Computed values

CdInPuBr6 (#163) was studied in r2SCAN+rVV10, where its calculated direct band gap equals 1.07 eV and its calculated band gap with SOC equals 0.90 eV.
Within r2SCAN with spin–orbit coupling, Rb3Na2Cl3F2 (I4/mmm) is found to have a spin splitting of the valence band of 0.00 meV, a valence-band linear Rashba/Dresselhaus spin-splitting coefficient of 0.00 eV Å, a CB spin splitting of 0.00 meV and a spin-splitting parameter α of the conduction band of 0.00 eV Å.